Within DFT-r2SCAN, Sc5GeTe4 (C2/m) is found to have a crystallographic density D_x of 5.43 g/cm^3, an energy above the convex hull of competing phases of 16 meV/atom, a cohesion energy of 4.58 eV per atom and an electronic density of states at the Fermi level N(E_F) of 0.50 per eV per atom. Within optB86b-vdW, Ge2Te3 (R-3m) is found to have a crystallographic density D_x of 6.47 g/cm^3, an energy above the convex hull of competing phases of 46 meV/atom and an electronic density of states at the Fermi level N(E_F) of 0.60 per eV per atom. Within DFT-r2SCAN, linzhiite (FeSi2) is found to have a crystallographic density D_x of 5.06 g/cm^3, an energy above the convex hull of competing phases of 71 meV/atom, a cohesion energy of 4.88 eV per atom and an electronic density of states at the Fermi level N(E_F) of 0.30 per eV per atom. As measured, it has a density of 4.75 g/cm³ (tetragonal). Within DFT-r2SCAN, TiNbSbO6 (Pna21) is found to have a crystallographic density D_x of 5.12 g/cm^3, an energy above the convex hull of competing phases of 58 meV/atom and a cohesion energy of 6.00 eV per atom.